First-principles data

LiAcOS [P4/nmm] was studied in DFT-r2SCAN, where its EFG V$_{zz}$ (Li) equals 0.034 ×10²¹ V/m², its EFG asymmetry parameter η at the Li site equals 0.00, its Li quadrupolar coupling magnitude equals 0.033 MHz, its highest pure quadrupole resonance frequency of lithium equals 0.016 MHz, its EFG V$_{zz}$ (Ac) equals 19.6 ×10²¹ V/m² and its EFG asymmetry parameter η at the Ac site equals 0.00.